DFT results

DFT-PBEsol gives Zr7Te [Fm-3m] a B_0 of 102 GPa. DFT (r2SCAN) predicts that LiIn₅S₄Se₄ [P4̄2m] (remark: doubtful) has a hole effective mass m_h* harmonically averaged over directions of 0.540 m_e. PBEsol+DMFT gives PdPtBi2O8 [P2/m] a largest lasting magnetic moment of any d shell in the paramagnetic regime of 0.220 μB, a maximum equal-time d-shell moment of 1.146 μB and a m*/m_band of 1.119. PBEsol+D3(BJ) gives L12 TiPt₃ [Pm3̄m] (-2% strain applied along the [110] axis) (remark: doubtful) a density of states within about 0.2 eV of the Fermi energy of 0.459 states/eV per atom and an average electron speed at the Fermi level of 2.579 10⁵ m/s. MACE-MPA-0 (machine-learned potential) predicts that neptunium monophosphide (NpP) [Fm3̄m] has a VRH shear modulus G of 56.34 GPa, a Young's modulus (Voigt–Reuss–Hill average) of 141.1 GPa, a C11 of 255.2 GPa, a C12 of 14.50 GPa, a C44 of 32.02 GPa and a Poisson's ratio (Voigt–Reuss–Hill average) of 0.252. DFT (r2SCAN) gives TaMnIr₂ [Pmmm] ((001) plane strained biaxially by +0.75%) (remark: not the ground state) a net magnetization of 0.11 μ_B/atom. DFT-PBEsol gives YPd2Pb2 [I4/mmm] (remark: without LO-TO splitting) a highest Γ-point phonon frequency of 177 cm^-1. GW (G0W0@r2SCAN) gives hafnium germanate (HfGeO₄) [I4₁/a] a calculated smallest direct gap of 6.728 eV. DFT (r2SCAN) gives Cu₂HfP₂ [P3̄m1] ((0001) plane strained biaxially by -1.5%) a density of states within about 0.2 eV of the Fermi energy of 0.117 states/eV per atom, an energy relative to the unstrained structure of 6.263 meV/atom and an average in-plane stress (tensile positive) of -4.410 GPa. DFT-PBEsol predicts that stannite CCdTS [I4̄2m] (+1% strain applied along the [100] axis) has a mean atomic volume of 20.8 Å³/atom. hybrid DFT (HSE06) predicts that Ta₃Zr₂Fe₂ [C2/m] ((001) plane strained biaxially by +2.4%) has a density of states within about 0.2 eV of the Fermi energy of 0.640 states/eV per atom, an energy relative to the unstrained structure of 13.73 meV/atom and an average in-plane stress (tensile positive) of 4.301 GPa. MACE-MPA-0 (machine-learned potential) predicts that silver gallium telluride (AgGaTe₂) [P3m1] has an E_f of -0.14 eV/atom. As measured, AgGaTe2 (I-42d) has a formation enthalpy of -140.2 kJ/mol. PET-MAD-S 1.6 (machine-learned potential) predicts that V₆Ga₂C [I4/mmm] has a C44 of 106.3 GPa, a Poisson's ratio (Voigt–Reuss–Hill average) of 0.317, a v_L (polycrystal) of 6.473 km/s, a transverse elastic wave velocity in the polycrystal of 3.348 km/s and a θ_D from elastic constants of 477.0 K. DD-r2SCANH gives BaAl₂GeO₆ [R3̄] a calculated band gap E_g of 7.19 eV. rVV10 gives ScZn₃AlO₆ [R3m] ((112̄0) plane strained biaxially by -2.25%) a calculated band gap E_g of 2.01 eV. rigid-ion Morse (force field) predicts that Sr3NiO4 [R-3c] has a B_0 of 73 GPa. HSE12s gives V₂CrMn₃ [R3̄m] (constrained to the Mo₂CrMn₃ lattice) a density of states within about 0.2 eV of the Fermi energy of 0.568 states/eV per atom. rev-vdW-DF2 predicts that CdSn₂ZnO₄ [Imm2] has a mean atomic volume of 17.1 Å³/atom. hybrid DFT (HSE06) predicts that MgCd₂HgS₄ [P3m1] (constrained to the MgCd₂HgSe₄ lattice) has a C33 of 64.38 GPa, a C44 of 18.24 GPa, a Poisson's ratio (Voigt–Reuss–Hill average) of 0.233, a v_L (polycrystal) of 3.722 km/s, a transverse elastic wave velocity in the polycrystal of 2.196 km/s and a θ_D from elastic constants of 237.2 K. MS1 predicts that HfPdAu6 [C2] has a density of states within about 0.4 eV of the Fermi energy of 0.399 states/eV per atom. DFT (r2SCAN) predicts that YSc₃In₂N₆ [Amm2] ((001)-plane biaxial strain: -3.6%, cell clamped out of plane) (remark: doubtful: two programs disagree under PBEsol) has a hole effective mass m_h* harmonically averaged over directions of 0.687 m_e. DFT (r2SCAN) predicts that Ca₂SnGeO₆ [I4/m] has a mean atomic volume of 11.5 Å³/atom. hybrid DFT (HSE06) predicts that Hf₂CoIn [P4/mmm] (AFM, alternating (100) planes) has a net magnetization of 0.00 μ_B/atom. MS1 gives tantalum(IV) sulfide (TaS₂) [Fmm2] a density of states within about 0.2 eV of the Fermi energy of 0.748 states/eV per atom and an average electron speed at the Fermi level of 2.701 10⁵ m/s.